NbAl$_3$ (I4/mmm), substitutional Y impurity at the Nb site | optB86b-vdW on r2SCAN geometries (remark: not checked against measurements) | dissolution energy of Y with elemental bulk Y and Nb as reference states 1.08 eV
HfB$_2$ (P6/mmm), substitutional Rh impurity at the Hf site | RPBE on r2SCAN geometries (remark: not checked against measurements; may not be converged with the cell's size) | dissolution energy of Rh with elemental bulk Rh and Hf as reference states 4.47 eV
Mo$_3$Si (Pm$\bar{3}$n), substitutional Pd impurity at the Si site, chemical-potential range limited by precipitation of the pure elements or by vacancies forming spontaneously, without other compounds as competing phases | optB86b-vdW on r2SCAN geometries (remark: not checked against measurements) | solution energy of Pd under Mo-rich conditions, relative to bulk Pd 0.13 eV | solution energy of Pd under Si-rich conditions, relative to bulk Pd 1.35 eV
TaN (P$\bar{6}$m2), substitutional Sb impurity at the N site, chemical-potential range limited by precipitation of the pure elements or by vacancies forming spontaneously, without other compounds as competing phases | r²SCAN (remark: not checked against measurements) | solution energy of Sb under Ta-rich conditions, relative to bulk Sb 8.72 eV | solution energy of Sb under N-rich conditions, relative to bulk Sb 11.37 eV
an extra Rh atom in amorphous Al2SiO5, charge +1, Fermi level at mid-gap, mean over cells' lowest sites | r²SCAN (remark: not checked against measurements; a learned potential made the glass) | heat of solution relative to bulk Rh 2.78 eV | solution energy referenced to the isolated Rh atom -2.63 eV
Ni$_3$Si (Pm$\bar{3}$m), substitutional Au impurity at the Si site, chemical-potential range limited by precipitation of the pure elements or by vacancies forming spontaneously, without other compounds as competing phases | PBEsol on r2SCAN geometries (remark: not checked against measurements) | solution energy of Au under Ni-rich conditions, relative to bulk Au 1.17 eV | solution energy of Au under Si-rich conditions, relative to bulk Au 3.29 eV
an extra Rh atom in amorphous ZnSnO3, charge -1, Fermi level at mid-gap, mean over cells' lowest sites | PBEsol on r2SCAN geometries (remark: not checked against measurements; a learned potential made the glass) | heat of solution relative to bulk Rh 2.21 eV | solution energy referenced to the isolated Rh atom -4.46 eV
GeSe$_2$ glass, one HCl molecule, most stable location in one simulation box, center-to-nearest-atom distance in undisturbed glass: 3.35 Å, shortest contact: H···Se 2.35 Å | rev-vdW-DF2 on r2SCAN+rVV10 geometries (remark: not checked against measurements; a learned potential made the glass) | insertion energy (from the gas phase, negative when bound) -0.40 eV
TiSi (Pnma), P bound to the Si vacancy, P coordination: 2 Si + 7 Ti, incl. E$_f$ of the Si vacancy, μ_P from P2(g), μ_Si from elemental Si | RPBE on rescaled r2SCAN geometries (remark: not checked against measurements) | heat of solution without zero-point correction -1.03 eV | ΔE$_{sol}$ (with r2SCAN ZPE correction) -0.99 eV
Ga$_2$O$_3$ glass, one Kr atom, most stable location in one simulation box, center-to-nearest-atom distance in undisturbed glass: 2.38 Å, shortest contact: Kr···O 2.68 Å | rev-vdW-DF2 on r2SCAN+rVV10 geometries (remark: not checked against measurements; a learned potential made the glass) | insertion energy (from the gas phase, negative when bound) 1.41 eV
PtAl2 (Fm-3m), Cd on Al's site, rich limits set by the pure elements or spontaneous vacancies, ignoring other compounds | r²SCAN (remark: not checked against measurements) | solution energy of Cd under Pt-rich conditions, relative to bulk Cd -0.11 eV | solution energy of Cd under Al-rich conditions, relative to bulk Cd 1.34 eV
VN (P-6m2), Si on N's site | optB86b-vdW on r2SCAN geometries (remark: not checked against measurements) | dissolution energy of Si with bulk Si and N$_2$ as reference states 6.76 eV
an extra Ir atom in amorphous Y2Si2O7, charge +2, Fermi level at mid-gap, mean over cells' lowest sites | HSE06 on r2SCAN geometries (remark: not checked against measurements; a learned potential made the glass; the glass settled further in some cells) | solution energy referenced to the isolated Ir atom -3.04 eV
TiC (Fm-3m), Hf on Ti's site | RPBE on r2SCAN geometries (remark: not checked against measurements) | dissolution energy of Hf with elemental bulk Hf and Ti as reference states 0.26 eV
a-C:H (36% H) containing one added Ag atom, q = +1, midgap Fermi level, mean over the most stable site in each supercell | r²SCAN (remark: not checked against measurements; the glass is a bond-switching model) | heat of solution relative to bulk Ag 2.30 eV | solution energy referenced to the isolated Ag atom -0.57 eV
GeS$_2$ glass, one Ne atom, most stable location in one simulation box, center-to-nearest-atom distance in undisturbed glass: 3.33 Å, shortest contact: Ne···S 3.34 Å | rev-vdW-DF2 on r2SCAN+rVV10 geometries (remark: not checked against measurements; a learned potential made the glass) | insertion energy (from the gas phase, negative when bound) -0.08 eV
TiSi2 (Fddd), Cr on Si's site | r²SCAN (remark: not checked against measurements) | dissolution energy of Cr with elemental bulk Cr and Si as reference states 1.81 eV
MoP (P-6m2), Na on Mo's site | RPBE on r2SCAN geometries (remark: not checked against measurements) | dissolution energy of Na with elemental bulk Na and Mo as reference states 2.63 eV
ZrC (Fm$\bar{3}$m), substitutional Na impurity at the Zr site, chemical-potential range limited by precipitation of the pure elements or by vacancies forming spontaneously, without other compounds as competing phases | r²SCAN (remark: not checked against measurements) | solution energy of Na under Zr-rich conditions, relative to bulk Na 6.20 eV | solution energy of Na under C-rich conditions, relative to bulk Na 5.06 eV
Ni$_2$Al$_3$ (P$\bar{3}$m1), substitutional La impurity at the Ni site, chemical-potential range limited by precipitation of the pure elements or by vacancies forming spontaneously, without other compounds as competing phases | RPBE on r2SCAN geometries (remark: not checked against measurements) | solution energy of La under Ni-rich conditions, relative to bulk La 2.72 eV | solution energy of La under Al-rich conditions, relative to bulk La 1.23 eV
NbSi$_2$ (P6$_2$22), C at an interstitial site, lowest-energy site, C coordinated by 4 Si, C from CH$_4$ with H$_2$ released | RPBE on rescaled r2SCAN geometries (remark: not checked against measurements) | heat of solution without zero-point correction 4.23 eV | ΔE$_{sol}$ (with r2SCAN ZPE correction) 3.66 eV
RhAl (Pm-3m), Bi on Al's site | RPBE on r2SCAN geometries (remark: not checked against measurements) | dissolution energy of Bi with elemental bulk Bi and Al as reference states 4.82 eV
AuAl$_2$ (Fm$\bar{3}$m), substitutional Cr impurity at the Al site, chemical-potential range limited by precipitation of the pure elements or by vacancies forming spontaneously, without other compounds as competing phases | optB86b-vdW on r2SCAN geometries (remark: not checked against measurements) | solution energy of Cr under Au-rich conditions, relative to bulk Cr 1.06 eV | solution energy of Cr under Al-rich conditions, relative to bulk Cr 1.72 eV
MoN (Pnma), He trapped at a vacancy of Mo, He next to 6 N and 4 Mo, including the vacancy's formation, He taken from He gas, removed Mo referred to the pure element | r²SCAN (remark: not checked against measurements; the defect's cell may have distorted, which slightly raises its energy) | heat of solution without zero-point correction 2.14 eV | zero-point-corrected energy of solution ΔE$_{sol}$ 2.25 eV